Calculations on ScRhB2 in #62 with DFT-r2SCAN yield a volume per atom of 11.3 Å3/atom.
With DFT-r2SCAN, we obtain for a (010) slab of Ag2BiIClF3 in #2 (remark: perhaps lowered by a distortion) a surface energy γ of 0.19 J m-2.
With DFT-r2SCAN, we obtain for a (103) slab of Fe3Al in #123 a surface energy γ of 2.30 J m-2.
Calculations on MoZn in #67 with DFT-PBEsol yield an enthalpy of formation of 0.08 eV/atom.
With r2SCAN+U, we obtain for a (11-3) slab of NaLa2SbO6 in #14 a surface energy γ of 1.13 J m-2.
With DFT-r2SCAN, we obtain for the (10-11) surface of Ir3Sb2Te6 in R-3 (remark: on the SbTe side of (10−11), next to Ir) a r2SCAN CH4(g) dissociative chemisorption barrier of 0.89 eV, a kinetic barrier to dissociation of surface-bound CH4 with the r2SCAN meta-GGA of 0.95 eV, a r2SCAN transition-state energy for CH4 dissociation of 0.89 eV and an adsorption energy ΔE_ads of CH4 dissociated into neighboring fragments, calculated with r2SCAN of 0.86 eV.
With r2SCAN+U, we obtain for the (10-1) surface of Ni2V2O7 in P21/c a surface energy γ of 0.75 J m-2.
Calculations on a (01-1) slab of Ca2MgMoO6 in #2 with DFT-r2SCAN yield a surface energy γ of 0.75 J m-2.